Computed values

Crystal; Space group; System; Theory; Result
monoclinic Al2TaNbS8; C2, No. 5; (001)-plane biaxial strain: +3%; r²SCAN; electron band mass 0.76 m_0
orthorhombic WZr3Te8; Imm2, No. 44; -; rev-vdW-DF2; E_f -0.55 eV atom⁻¹